| Crystal | Space group | Case | Method | Median mean free path of heat-carrying phonons [nm] | Median vg (heat carriers) [km s⁻¹] | Median lifetime of heat-carrying phonons [ps] |
|---|---|---|---|---|---|---|
| CdBeS2 | Pna21 | at 300 K | r²SCAN | 240 | 2.6 | 68 |
| orthorhombic Ho3GaS6 | Cmc21 | temp. 600 K | r²SCAN | 30 | 2.3 | 12 |
| Ca4RhO6 | R-3c | at 300 K | r²SCAN | 17 | 3.5 | 4.1 |
| tetragonal NbBO4 | I41/amd | temp. 600 K | r²SCAN | 34 | 4.9 | 7.3 |
| Ca2Pd3O8 | C2/m | at 600 K | r²SCAN | 30 | 3.1 | 8.0 |
| monoclinic KYW2O8 | C2/c | temp. 600 K | r²SCAN | 4.8 | 2.4 | 2.3 |
| monoclinic TlCr3S5 | C2/m | temp. 300 K | r²SCAN | 8.5 | 2.1 | 4.2 |
| tetragonal ScHfTaO6 | P42nm | temp. 600 K | r²SCAN | 16 | 3.1 | 4.5 |
| La2MnGaO6 | P21/c | at 600 K | r2SCAN+U | 16 | 3.0 | 4.8 |
| orthorhombic NiScGaO4 | Imma | temp. 300 K | r2SCAN+U | 190 | 3.9 | 42 |
| Ca3BCNCl2 | Pnma | at 600 K | r²SCAN | 4.9 | 2.7 | 1.8 |
| orthorhombic Gd2TiO5 | - | temp. 300 K | r²SCAN | 73 | 2.9 | 23 |
| rhombohedral Sb4Te3 | R-3m | temp. 300 K | r2SCAN+rVV10 | 10 | 1.2 | 7.8 |
| orthorhombic CN | Pnnm | temp. 300 K | r²SCAN | 390 | 9.2 | 36 |
| monoclinic AgO | - | temp. 600 K | r²SCAN | 4.7 | 1.9 | 2.7 |
| rhombohedral Ba6Sc2W3O18 | R-3m | temp. 300 K | r²SCAN | 29 | 2.7 | 11 |
| orthorhombic CdBe2Se3 | Fdd2 | temp. 600 K | r²SCAN | 80 | 2.3 | 29 |
| monoclinic ordered MgTe0.5Se0.5 | Cm | temp. 300 K | r2SCAN+rVV10 | 91 | 2.1 | 41 |
| CuAu-I Ga0.5Al0.5As | - | temp. 300 K | r²SCAN | 240 | 2.7 | 77 |
| monoclinic CsPdTe | C2/m | temp. 300 K | r2SCAN+rVV10 | 9.4 | 1.5 | 6.0 |
| MgTe | R-3m | at 300 K | r2SCAN+rVV10 | 64 | 1.7 | 30 |
| ZnNiFe4O8 | R3m | at 300 K | r2SCAN+U | 30 | 3.5 | 6.3 |
| RbHoS2 | R-3m | at 300 K | r2SCAN+rVV10 | 29 | 2.0 | 14 |
| half-Heusler DyNiSb | - | temp. 600 K | r²SCAN | 14 | 2.4 | 6.4 |